DFT results

- In3GaP4 in P-43m, uniaxial strain ∥ [110]: -3.6%, transverse dimensions constant: PET-OMat-S (machine-learned potential) (remark: without LO-TO splitting) highest-frequency Γ mode without LO–TO splitting 334 cm^-1
- Ge4S2SeTe in Cm: RPBE (remark: doubtful: it relaxed to a cell whose proportions differ from the given one's by over 8%) CBM effective mass 0.25 m₀
- HfV2Nb2N5 in R3m: PET-MAD-S 1.6 (machine-learned potential) ΔHf -1.31 eV/atom
- Al4As3Sb in Pmm2: DFT (r2SCAN) bulk modulus 70 GPa
- Fe2Co2PtNi3 in P4mm: DFT (r2SCAN) calculated energy band gap 0.00 eV
- LiNa2CuTe2 in P-6m2, on the lattice of LiNa2CuSe2: HSEsol calculated minimum direct band gap 2.500 eV
- Ni3TeO6 in R3, -1% biaxial strain in the (0001) plane: DFT (PBEsol) (remark: doubtful: the gap is so narrow that the bands may be inverted) CBM effective mass 0.46 m₀
- Cd5ZnS6 in P3m1, under biaxial strain of +1% in the (0001) plane, other dimensions fixed: CHGNet 0.3.0 (machine-learned potential) E_strain 1.601 meV atom⁻¹, average in-plane stress (tensile positive) 0.991 GPa
- Ta3V7C6 in P-62m: PET-MAD-S 1.6 (machine-learned potential) second-order elastic constant C44 92.97 GPa, ν_VRH 0.279, polycrystalline longitudinal sound velocity 6.508 km s⁻¹, vt (polycrystal) 3.603 km s⁻¹, Debye temperature ΘD from the average sound velocity 547.2 K
- MnFe2Ni in C2/m: MEAM (force field) bulk modulus 160 GPa
- Pb5C3Ge2 in R3m, under 3 GPa pressure: DFT (PBE) near-Fermi-level density of states (DOS, window half-width ≈ 0.2 eV) 0.294 states/eV per atom
- CdMnSe2 in Pm: LDA (VWN) total magnetic moment per atom 0.00 Bohr magnetons per atom